First-principles data

Within LDA on r2SCAN+rVV10 geometries, an m-HfO2 (-111) slab in vacuum (P21/c, 6 cation layers) (bare, doped with 1 La for Hf and 1 F for O per 44 Å² cell, dopants in the outermost cation layer) (remark: the same calculation in r2SCAN+rVV10 missed its lab check) is found to have a La segregation energy with respect to the middle of the slab (negative values favour segregation) of -2.567 eV per La.